Simulation summary

Formula, Space group, Case, Theory, Remark, Result
O on N's site with added H near the interface of pseudomorphic Al0.25Ga0.75N on GaN(0001), -, "4.2 Å deep in GaN, interface 1, Ga-face (0001) GaN/Al0.25Ga0.75N", r²SCAN, one site in one model; not checked against measurements, "detachment energy of hydrogen as a free atom, with the charge state staying at +1 -0.55 eV"
"rearranged form of fluorinated α-Al2O3(1-102), with terminal F and bridging F, after replacing 4.9 O per nm² by 2 F each", -, "removal of one surface atom as AlF3(g), 1.22 nm² cell", rev-vdW-DF2//r2SCAN+rVV10, "not checked against measurements; a rebuilt layer, which a real surface needn't reach; an upper bound", "energy cost of removal at the easiest site found, with any ligands abstracted from the surface 3.01 eV"
Ga on Hf's site near the interface of amorphous HfO2 on amorphous In3GaZn2O8, -, "0.7 Å into the amorphous HfO2 from interface 2, at a site bonded to 8 O", HSE06, one site in one model; this method missed its lab check, "0/-1 CTL referenced to the VBM of amorphous In3GaZn2O8 1.08 eV; thermodynamic transition level (0/-1), energy below the conduction band minimum of amorphous In3GaZn2O8 1.18 eV; 0/-1 CTL referenced to the VBM of amorphous HfO2 1.04 eV; thermodynamic transition level (0/-1), energy below the conduction band minimum of amorphous HfO2 4.52 eV"
(101) surface of α-cristobalite SiO2 with 4.9 Q³ silanols/nm², -, "band of the symmetric C-H stretch of CH3 bonded to Al (4 modes per cell) at the reacting site after the step O-SiMe3* + Al2Me6 → O-Al2Me5* + SiMe4 (earlier: SiMe3(NMe2) binds at O-H and loses NMe2 as HNMe2), 1.6 nm² supercell", r2SCAN+rVV10, such values missed their lab check in r2SCAN+rVV10; the product may have lower forms, intensity-weighted centroid of the harmonic frequencies 2985 cm⁻¹; Morse-corrected vibrational frequency 2856 cm⁻¹; harmonic frequency with H replaced by D 2145 cm⁻¹
Zn adatom at a close-packed Mo(110) step, -, -, transition-state theory on PBEsol with r2SCAN+rVV10's prefactor, the same calculation in r2SCAN+rVV10 missed its lab check on barriers, "interlayer mass-transport rate per path, hopping mechanism, downward, at 25 °C 12000 s⁻¹; interlayer mass-transport rate per path, hopping mechanism, downward, at 100 °C 570000 s⁻¹; interlayer mass-transport rate per path, hopping mechanism, downward, at 250 °C 4.7e+07 s⁻¹; interlayer mass-transport rate per path, hopping mechanism, downward, at 400 °C 5.4e+08 s⁻¹"
MoOCl4* + SiCl3* → MoOCl3* + SiCl4* on the Mo/Si-terminated tetragonal MoSi2(110) surface, -, -, harmonic transition-state theory on r2SCAN+rVV10//rev-vdW-DF2, the same calculation in rev-vdW-DF2 missed its lab check on barriers, log10 of the forward rate constant in site⁻¹ s⁻¹ at 200 °C and unit coverages 6.3; log10 of the forward rate constant in site⁻¹ s⁻¹ at 300 °C and unit coverages 7.4; log10 of the forward rate constant in site⁻¹ s⁻¹ at 400 °C and unit coverages 8.2; log10 of the backward rate constant in site⁻¹ s⁻¹ at 300 °C and unit coverages 4.6
S_Al at the Σ5 (310)[001] STGB of CsCl-type IrAl, -, "segregation site: most compressed Al, boundary area per solute atom = 0.85 nm²", r²SCAN, not checked against measurements, segregation energy relative to a substitutional site in bulk IrAl (negative = favorable segregation) -0.72 eV
amorphous Co65W35, -, "melt-quenched, begun with parallel moments", PBEsol, not fully relaxed; a learned potential made the glass, approximate Co contribution to the projected density of states at the Fermi level 79 %; approximate W contribution to the projected density of states at the Fermi level 21 %
hydrogen-terminated silicon (100)-(2×1) with one hydrogen atom at each end of every dimer, -, "band of the antisymmetric C-H stretch of CH3 bonded to O (the lower in wavenumber of 2 such; 2 modes per cell) at the reacting site after the step Si-H* + Si(nPr)(OMe)3 → Si-Si(nPr)(OMe)2* + MeOH, 1.2 nm² supercell", PBEsol, not checked against measurements; the product may have lower forms, per-cell infrared absorption intensity for light polarized normal to the surface 3.2 km/mol
amorphous indium gallium oxide with an atomic In:Ga ratio of 1:2, -, "O atom (neighbours Ga at 1.86 Å (which has 4 O), Ga at 1.87 Å (5 O), Ga at 1.91 Å (4 O); 3.06 Å from the defect) at an O vacancy (charge +2; the missing O was bonded to 2 Ga; nearest metals Ga at 1.9 Å, Ga at 2.7 Å, Ga at 2.8 Å, In at 2.8 Å and Ga at 3.1 Å), 1 eV broadening, energies calibrated against the measured ZnO peak", r2SCAN with a full core hole, not checked against measurements; a learned potential made the glass, O K-edge XAS peak cross-section (1st of 2 peaks) 1.26 Mb; O K-edge XAS peak cross-section (peak 2 of 2) 0.87 Mb
hydroxylated rutile SnO2(110) with 4.7 on-top OH and 4.7 bridging OH per square nanometre, -, "reaction O-H* + Hf(NMe2)4 → O-Hf(NMe2)3* + HNMe2 (first ligand exchange), surface cell area 1.29 nm²", RPBE//r2SCAN+rVV10, not checked against measurements; sensitive to the slab's thickness, "reaction energy ΔE, separated reactants → adsorbed products (before desorption) 0.04 eV"
PdSi, Pnma, "added Cl atom, having taken the site of one Si, which it pushed off", r²SCAN, not checked against measurements; a lower pair with a displaced host atom isn't counted, "relative formation energy of Cl (most stable site = 0) under extreme Pd-rich conditions, at which a native defect forms at no energy cost 2.56 eV; relative formation energy of Cl (most stable site = 0) under extreme Si-rich conditions, at which a native defect forms at no energy cost 1.55 eV; relative formation energy of Cl (most stable site = 0) at chemical potentials midway between the two limits 1.80 eV"